Computed values

crystal, case, functional, remark, result
Al(C₂H₅)₂(CH₃O) at Al-terminated ZrAl₃(110) (D0₂₃ phase), -, r²SCAN+rVV10//rev-vdW-DF2, "the same calculation in rev-vdW-DF2 missed its lab check on binding energies; some starts fell apart, so it may be short-lived", harmonic free energy of adsorption at 10 Pa (200 °C) -0.80 eV; harmonic free energy of adsorption at 10 Pa (300 °C) -0.50 eV; harmonic free energy of adsorption at 10 Pa (400 °C) -0.21 eV
"Ca,W-codoped polar orthorhombic ZrO₂ (Pca2₁) with 3.12% Ca and 3.12% W on the cation sites", "zero stress, one Zr₃₀CaWO₆₄ special quasirandom structure (SQS)", r²SCAN+rVV10, -, mean Born effective charge of Ca 2.59 e; mean Born effective charge of Zr 5.38 e; mean Born effective charge of W 6.80 e; mean Born effective charge of O -2.67 e